At the transition-state theory on optB88-vdW//r²SCAN+rVV10 level, the reaction [C4H11O3P]* + Ru(tmm)(CO)3 → [C4H11O3P]Ru(tmm)(CO)2* + CO (Ru(tmm)(CO)3 = tricarbonyl(trimethylenemethane)ruthenium) at a full inhibitor layer of butylphosphonic acid (bound by BuPO3H2 → PC4H10O3* + ½ H2; 5.4 per nm²) on bare W(110) (1.48 nm² cell, gas at 10 Pa) (remark: not checked against measurements; from a constrained structure, not a true saddle; with estimated vibrations) shows a log10 of the rate constant of the reaction from the adsorbed state in s⁻¹ (250 °C) of -51.4.
According to transition-state theory on optB88-vdW//r²SCAN+rVV10, the reaction N-H* + Ru(EtCp)(dmpd) → N-Ru(dmpd)* + EtCpH (Ru(EtCp)(dmpd) = (2,4-dimethylpentadienyl)(ethylcyclopentadienyl)ruthenium) at a full inhibitor layer of acetylacetone (enol) (bound by Hacac + NH2* → C5H7O2* + NH3; 3.4 per nm²), less one molecule per cell, on amorphous Si3N4 with 4.3 NH2 and 4.3 NH per nm² (1.16 nm² cell, gas at 10 Pa) (remark: not checked against measurements; a spectator ligand has slipped on or left its metal; crowded by its periodic images; its edge-sharing tetrahedra may be unusually reactive; one patch of a glass that a learned potential made; the slab has a lower form; with estimated vibrations) has a log10 of the rate constant of the reaction from the adsorbed state in s⁻¹ (250 °C) of -19.1.
At the transition-state theory on rev-vdW-DF2//r²SCAN+rVV10 level, the reaction O-H* + HfCp2Cl2 → O-Hf(C5H5)Cl2* + CpH (HfCp2Cl2 = dichlorobis(cyclopentadienyl)hafnium) at a full inhibitor layer of (dimethylamino)trimethylsilane (bound by SiMe3(NMe2) + H* → SiC3H9* + C2H7N; 2.8 per nm²) on amorphous SiO₂ film surface with an areal OH density of 4.1/nm² (at a gas pressure of 10 Pa, in a 1.45 nm² simulation cell) (remark: not checked against measurements; a higher saddle may lie on the way; a spectator ligand has slipped on or left its metal; one patch of a glass that a learned potential made; the slab has a lower form; with estimated vibrations) shows a log10 of the rate constant of the reaction from the adsorbed state in s⁻¹ (250 °C) of -26.3.
At the transition-state theory on optB88-vdW//r²SCAN+rVV10 level, the reaction O-H* + Hf(NMe2)4 → O-Hf(NMe2)3* + HNMe2 (Hf(NMe2)4 = tetrakis(dimethylamido)hafnium) at a full inhibitor layer of ethanol (bound by EtOH + OH* → C2H5O* + H2O; 5.9 per nm²) on amorphous HfO₂ film surface with an areal OH density of 6.7/nm² (at a gas pressure of 10 Pa, in a 1.19 nm² simulation cell) (remark: not checked against measurements; a lower path may exist; from a constrained structure, not a true saddle; one patch of a glass that a learned potential made; with estimated vibrations) shows a log10 of the rate constant of the reaction from the adsorbed state in s⁻¹ (250 °C) of -31.9.
At the transition-state theory on optB88-vdW//r²SCAN+rVV10 level, the reaction HfCp2Cl2 → Hf(C5H5)2Cl* + Cl* (HfCp2Cl2 = dichlorobis(cyclopentadienyl)hafnium) on clean (0001) facet of Ru (at a gas pressure of 10 Pa, in a 1.01 nm² simulation cell) (remark: r2SCAN+rVV10 missed its lab check on sticking probabilities; a higher saddle may lie on the way; other bonds change too) shows a log10 of the rate constant of the reaction from the adsorbed state in s⁻¹ (250 °C) of 12.0.
At the transition-state theory on optB88-vdW//r²SCAN+rVV10 level, the reaction O-[C4H12NSi]* + HfCl4 → O-HfCl3* + [C4H12NSi]Cl* at a full inhibitor layer of (dimethylamino)trimethylsilane (bound by SiMe3(NMe2) → SiC4H12N* + CH3*; 0.9 per nm²) on bare amorphous Al2O3 (1.11 nm² cell, gas at 10 Pa) (remark: not checked against measurements; from a constrained structure, not a true saddle; one patch of a glass that a learned potential made; with estimated vibrations) shows a log10 of the rate constant of the reaction from the adsorbed state in s⁻¹ (250 °C) of -10.5.